Computed values

TmNi4B (space group P6/mmm) was studied in r2SCAN, where its thulium 5d occupation number per atom equals 2.2, its centre of gravity of the occupied Tm 5d states with respect to the Fermi energy equals -3.09 eV, its nickel 3d occupation number per atom equals 8.8, its centre of gravity of the occupied Ni 3d states with respect to the Fermi energy equals -2.20 eV, its boron 2p occupation number per atom equals 2.7 and its centre of gravity of the occupied B 2p states with respect to the Fermi energy equals -4.62 eV. ZnPt<sub>5</sub>Ge (space group No. 123) was studied in r2SCAN, where its germanium 4p occupation number per atom equals 2.9 and its centre of gravity of the occupied Ge 4p states with respect to the Fermi energy equals -4.52 eV. Sc2IrIn8 (space group P4/mmm) was studied in r2SCAN, where its scandium 3d occupation number per atom equals 2.0, its centre of gravity of the occupied Sc 3d states with respect to the Fermi energy equals -1.84 eV, its iridium 5d occupation number per atom equals 8.2, its centre of gravity of the occupied Ir 5d states with respect to the Fermi energy equals -2.83 eV, its indium 5s occupation number per atom equals 1.1 and its centre of gravity of the occupied In 5s states with respect to the Fermi energy equals -5.97 eV. ZrRh (space group Pnma) was studied in r2SCAN, where its zirconium 4d occupation number per atom equals 2.9, its centre of gravity of the occupied Zr 4d states with respect to the Fermi energy equals -2.64 eV, its rhodium 4d occupation number per atom equals 8.3 and its centre of gravity of the occupied Rh 4d states with respect to the Fermi energy equals -3.00 eV. Within r2SCAN, IrPd<sub>3</sub>Ag<sub>3</sub>O<sub>8</sub> (space group No. 12) is found to have a silver 4d occupation number per atom of 9.8, a centre of gravity of the occupied Ag 4d states with respect to the Fermi energy of -2.97 eV, a palladium 4d occupation number per atom of 8.3, a centre of gravity of the occupied Pd 4d states with respect to the Fermi energy of -3.06 eV, an iridium 5d occupation number per atom of 6.5 and a centre of gravity of the occupied Ir 5d states with respect to the Fermi energy of -4.01 eV. Ti (space group No. 72) was studied in r2SCAN, where its titanium 3d occupation number per atom equals 3.0 and its centre of gravity of the occupied Ti 3d states with respect to the Fermi energy equals -1.30 eV. Within r2SCAN, Ti<sub>8</sub>C<sub>3</sub>P<sub>2</sub>N<sub>3</sub> (space group No. 164) is found to have a titanium 3d occupation number per atom of 2.7, a centre of gravity of the occupied Ti 3d states with respect to the Fermi energy of -3.25 eV, a carbon 2p occupation number per atom of 3.3, a centre of gravity of the occupied C 2p states with respect to the Fermi energy of -3.30 eV, a phosphorus 3p occupation number per atom of 3.7 and a centre of gravity of the occupied P 3p states with respect to the Fermi energy of -3.69 eV. KCe(SO<sub>4</sub>)<sub>2</sub>·H<sub>2</sub>O (space group No. 14) was studied in r2SCAN+U, where its potassium 3p occupation number per atom equals 6.0, its centre of gravity of the occupied K 3p states with respect to the top of the valence band equals -13.04 eV, its cerium 5d occupation number per atom equals 1.1, its centre of gravity of the occupied Ce 5d states with respect to the top of the valence band equals -5.99 eV, its cerium 4f occupation number per atom equals 1.2 and its centre of gravity of the occupied Ce 4f states with respect to the top of the valence band equals -0.20 eV.